First-principles data

## Hf5Rh3 [P4/mmm, tetragonal]
DFT-r2SCAN results
mean Bader basin volume (Hf): 15.8 Å³
mean Bader basin volume (Rh): 21.7 Å³

## W3MoSe2S6 [P-6m2, hexagonal]
r²SCAN+rVV10 results
calculated least direct gap: 0.79 eV
calculated band gap with spin-orbit coupling: 0.57 eV

## Ag2Au [I4/mmm, tetragonal]
DFT-r2SCAN results
interband ε2 (3 eV): 3.6
interband ε2 (5 eV): 4.2

## Ti6Ru5Rh [Immm]
DFT-r2SCAN results
shear modulus: 111 GPa
Young's modulus: 286 GPa
Poisson ratio: 0.29
density: 8.59 g/cm³
hydrostatic bulk modulus: 227 GPa
universal anisotropy index: 0.30